Computed values

| Formula | Space group | Method | Mean distance between the tungsten site and the 7 closest atoms [Å] |
|---|---|---|---|
| Ti2ZrWSi4 | Pm | DFT (PBE) | 2.670 |